Simulation summary

Mg10LaPd2 in P-1, neutral Mg vacancy (8-fold site), 26-atom cell / AM05 / DOS within ~0.4 eV of EF 0.508 states/eV per atom
ordered Cs0.2K0.8H(100) surface in C2/m, No. 12, 11.7 Å film / hybrid DFT (HSE06) / specific surface energy 0.29 J/m^2